Crystal; Symmetry; Method; Remark; Mixing enthalpy with respect to P6/mmm YB₂ and P6/mmm LaB₂ [meV/atom]
La₂YB₆; R3̄m, rhombohedral; RPA@r2SCAN; doubtful: it includes the strain energy of another functional's geometry; 35.04